| formula | system | expt. | functional | remark | result |
|---|---|---|---|---|---|
| crystalline W$_3$MoC$_4$/a-ZrO$_2$, with 4.5 O/nm² at the interface | - | - | DFT (r2SCAN) | a learned potential made the glass; this method failed its lab check | effective work function of the metal on the dielectric 5.068 eV |
| cubic Ba$_2$MgWO$_6$(110) grown on tetragonal AlInP$_2$(112) [zincblende (110)] | - | - | r2SCAN+rVV10 with HSE06 band edges | - | hole barrier from the film into the substrate -2.75 eV; electron barrier from the substrate into the film -0.65 eV |
| rutile-type TiO$_2$(110) covered by Fe(110) | - | - | r2SCAN+rVV10 | - | interface spacing 1.37 Å |
| monoclinic XeF$_3$(010)/cubic PbSe(100) | - | - | r2SCAN+rVV10 | - | interface separation energy 0.54 J m⁻²; shortest distance across the interface 2.08 Å; dipole potential step across the interface 2.68 eV |
| CaSi on β-Ga$_2$O$_3$(-201) | - | - | DFT (r2SCAN) | - | interfacial energy γ -3.97 J m⁻² |
| a-Lu$_2$O$_3$ on top of GaN | - | - | r2SCAN with hybrid band edges | a learned potential made the glass | ΔE$_v$ (barrier for holes) 1.10 eV |
| tetragonal NbRu(110)/monoclinic Y$_2$SiO$_5$(20-1) stack | - | - | r2SCAN+rVV10 with HSE06 band edges | this method failed a lab check: a barrier's change between two metals on one substrate | n-type Schottky barrier height 1.88 eV; p-type Schottky barrier height 4.68 eV |
| InAs$_{1-x}$Sb$_x$ (x = 0.125)/InAs$_{1-x}$Sb$_x$ (x = 0.5) heterostructure (substrate: InAs(110)) | - | - | HSE06 + SOC | - | electron barrier from the first layer into the second layer 0.342 eV; computed E$_g$(first layer) 0.151 eV |
| cubic Si(100) grown on hexagonal GaN(11-20) | - | the interface of GaN with Si: valence band offset 1.8 eV (in size), conduction band offset 0.5 eV (in size) | r2SCAN+rVV10 with HSE06 band edges | - | hole barrier from the film into the substrate 2.13 eV; electron barrier from the substrate into the film 0.04 eV |
| tetragonal YSi$_2$(103)/monoclinic AlNbO$_4$(001) | - | - | r2SCAN+rVV10 | - | shortest distance across the interface 1.92 Å; dipole potential step across the interface 0.65 eV |
| Ni(111) on ZrSi(210) (FeB structure) | - | - | r2SCAN+rVV10 | this method failed its lab check | work of interfacial separation per unit area 3.84 J m⁻²; work of adhesion W$_{ad}$ (at most 2γ_metal) 3.84 J m⁻²; contact angle 56 deg |
| rhombohedral Ni$_3$Se$_2$(10-11)/orthorhombic PbZrO$_3$(001) | - | - | r2SCAN+rVV10 | this method failed a lab check: work of separation | interface separation energy 0.86 J m⁻² |
| cubic Fe(100)/hexagonal Os(10-10) | - | - | r2SCAN+rVV10 | - | interface separation energy 5.50 J m⁻²; shortest distance across the interface 2.47 Å; interfacial contact potential -1.30 eV |
| P63/mmc Ti3Al(0001) on Pnma LaRhO3(110) | - | - | r2SCAN+rVV10 | this method failed a lab check: work of separation | interface separation energy 5.05 J m⁻² |
| Rh$_2$Si on Si(110), with Ba segregation | - | - | r2SCAN with HSE06 band edges | this method failed its lab check | n-type Schottky barrier height 0.59 eV; p-type Schottky barrier height 0.53 eV |
| Cmcm Ca3VN3(010) on Pnnm RuP2(010) | - | - | r2SCAN+rVV10 with HSE06 band edges | - | hole barrier from the film into the substrate 0.54 eV; electron barrier from the substrate into the film 1.40 eV |
| hexagonal Sm(0001)/SiO$_2$(100) [I-42d] | - | - | r2SCAN+rVV10 | - | shortest distance across the interface 2.30 Å |
| SiO$_2$/Si(111):P_Si, interface site, abrupt model | sheet concentration of 1.95×10¹⁴ atoms/cm² | - | hybrid DFT (HSE06) | energies inside the oxide are probably several eV too high; an idealized interface; this method failed its lab check | energy difference ΔE for Si-site substitution in bulk-like Si, measured from the main interface site 0.27 eV; dopant energy on the Si lattice site in the second Si atomic layer from the interface, relative to the primary interface site 0.00 eV; site energy when replacing silicon in the interior of SiO$_2$, with the main interface site taken as zero 4.92 eV |
| hexagonal NbAu$_2$(10-10)/cubic TaIr$_3$(111) | - | - | r2SCAN+rVV10 | - | interface separation energy 5.39 J m⁻²; shortest distance across the interface 2.61 Å; interfacial contact potential -1.34 eV |
| R-3m GeSb2Te4(0001) on Immm Rb2PtS2(011) | - | - | r2SCAN+rVV10 | - | interface separation energy 0.32 J m⁻²; shortest distance across the interface 3.56 Å; dipole potential step across the interface 1.37 eV |
| cubic CdSe(110) grown on trigonal SrMg$_2$Bi$_2$(0001) | - | - | r2SCAN+rVV10 with HSE06 band edges | - | hole barrier from the film into the substrate -1.37 eV; electron barrier from the substrate into the film -0.55 eV |
| cubic TaC(100)/tetragonal TiAl$_3$(001) | - | - | r2SCAN+rVV10 | - | interface separation energy 2.74 J m⁻²; shortest distance across the interface 2.18 Å; interfacial contact potential -0.69 eV |
| Ge/Al$_{0.8125}$Ga$_{0.1875}$As$_{0.875}$P$_{0.125}$ heterostructure (substrate: Ge(110)) | - | - | HSE06 + SOC | - | hole barrier from the first layer into the second layer 1.181 eV; computed E$_g$(first layer) 0.716 eV; computed E$_g$(second layer) 1.984 eV |
| tetragonal LaOCl(001) grown on tetragonal Mg$_2$NF(001) | - | - | r2SCAN+rVV10 with HSE06 band edges | - | hole barrier from the film into the substrate -2.20 eV; electron barrier from the substrate into the film -0.27 eV |
| cubic Nb(110)/cubic C(110) stack | - | - | r2SCAN+rVV10 with HSE06 band edges | this method failed a lab check: a barrier's change between two metals on one substrate | n-type Schottky barrier height 4.36 eV; p-type Schottky barrier height 0.94 eV |
| crystalline NbRu/a-Al$_2$O$_3$ | - | - | DFT (r2SCAN) | a learned potential made the glass | vacuum work function of the separated metal slab 4.090 eV; ideal work of separation with unrelaxed surfaces 3.149 J m⁻² |
| tetragonal ZrO$_2$(001)/cubic Ni(100) | - | - | r2SCAN+rVV10 | this method missed its lab check | zero-frequency relative permittivity of the film in the normal direction 17.5 |
| orthorhombic AuSn$_4$(001)/hexagonal InGaO$_3$(0001) | - | - | r2SCAN+rVV10 | - | shortest distance across the interface 2.06 Å; dipole potential step across the interface -0.01 eV |
| rhombohedral KErS$_2$(10-11) grown on tetragonal ZnGeP$_2$(110) | - | - | r2SCAN+rVV10 with HSE06 band edges | 4f levels left out | hole barrier from the film into the substrate -1.40 eV; electron barrier from the substrate into the film -0.07 eV |
| NiAl(110) on BaO-ended BaTiO3(001) (cubic perovskite structure) | - | - | r2SCAN+rVV10 | the interface didn't stay intact | interface spacing 2.54 Å |
| orthorhombic LaLuO$_3$(100)/tetragonal BaSrTi$_2$O$_6$(100) [perovskite (110)] | - | - | r2SCAN+rVV10 | - | interface separation energy 2.77 J m⁻²; shortest distance across the interface 1.98 Å; dipole potential step across the interface -0.55 eV |
| orthorhombic Ag$_3$Sn(021)/orthorhombic P(010) stack | - | - | r2SCAN+rVV10 with HSE06 band edges | this method failed a lab check: a barrier's change between two metals on one substrate | n-type Schottky barrier height 0.24 eV; p-type Schottky barrier height 0.15 eV |